Calculated properties

With HSE06, we obtain for BiRe4S8Br2 (P-1) a calculated minimum direct band gap of 1.89 eV.
With r2SCAN+rVV10, we obtain for a CaYbSi(110) slab (F-43m) a work function φ of 2.89 eV.
Calculations on In2Se3 (R3m) (temperature: 600, bands: hse06, carriers: holes, doping: 19) with AMSET without the carriers' screening of phonons (r2SCAN's bands fitted to HSE06's, with spin-orbit coupling) yield a p-type Seebeck coefficient S (10¹⁹ cm⁻³, 600 K, AMSET) of 549 μV K⁻¹, a maximum p-type power factor at 600 K from AMSET of 13.6 μW/(cm K²), a maximum p-type power factor along the best axis at 600 K from AMSET of 19.4 μW/(cm K²), a best-to-worst-axis S²σ ratio at 600 K from AMSET, at the hole concentration that maximises the best-axis S²σ of 10.1 and a maximum p-type thermoelectric figure of merit at 600 K (assumed κ_L) of 0.64.
With HSE06, we obtain for Ba4ZrTi2SnO12 (R-3m) an enthalpy of formation of -3.03 eV per atom.